{"formula": "RbCuMnTe2", "sg": "Cmme", "xc": "r²SCAN+rVV10", "magnetic moment per atom [μB per atom]": 0.00}
{"formula": "monoclinic double perovskite Pb2NiOsO6", "xc": "r2SCAN", "remark": "the magnetic order is undecided", "magnetic moment per atom [μB per atom]": 0.00}
{"formula": "CrF3", "sg": "Im-3", "xc": "r²SCAN+U", "magnetic moment per atom [μB per atom]": 0.00}
{"formula": "TmAgTe2", "sg": "R3m", "xc": "r²SCAN+rVV10", "remark": "4f moments left out", "magnetic moment per atom [μB per atom]": 0.00}
{"formula": "ScTiCu2", "sg": "P4/mmm", "xc": "PBE", "magnetic moment per atom [μB per atom]": 0.00}
{"formula": "LiCrF3", "sg": "Cmmm", "xc": "r2SCAN", "magnetic moment per atom [μB per atom]": 0.00}
{"formula": "RbLiF2", "sg": "P4/nmm", "xc": "r2SCAN", "magnetic moment per atom [μB per atom]": 0.00}
{"formula": "La2TiO4", "sg": "I4/mmm", "xc": "r2SCAN", "magnetic moment per atom [μB per atom]": 0.00}